CoNi2 (I4/mmm); HSE06; calculated band gap: 0.00 eV
wurtzite magnesium selenide (P6<sub>3</sub>mc), +2.25% [1-100] uniaxial strain, lateral dimensions fixed; MGGAC; calculated band gap: 4.17 eV; vs measured: unstrained MgSe (zinc blende, F-43m): band gap 4.05 eV (300 K)
magnesium chromate (I4<sub>1</sub>/amd); r2SCAN; calculated band gap: 2.09 eV
Mg3 Sn1 Zn2 (P4/mmm); r²SCAN+rVV10; calculated band gap: 0.00 eV
Cu1 Pt2 Si1 (P4/mmm); AM05; calculated band gap: 0.00 eV
Cd3 S2 Te1 (R3m); mBJ; calculated band gap: 1.22 eV
double perovskite strontium aluminum tantalate (Fm-3m); r2SCAN; calculated band gap: 4.18 eV
Cd1 Se1 Te4 Zn4 (R3m), (10-10) biaxial strain, ε = -1.2%; HSE06; calculated band gap: 1.25 eV
La1 Si4 Sr1 (I-4m2); vdW-DF2; calculated band gap: 0.00 eV
SnPtS4 (Imma), on the lattice of SnPtSe4; HSE12; calculated band gap: 2.10 eV
O4 Pt1 Ru1 (Cmmm); optPBE-vdW; calculated band gap: 0.00 eV
PtSTe (F-43m); HISS; calculated band gap: 1.38 eV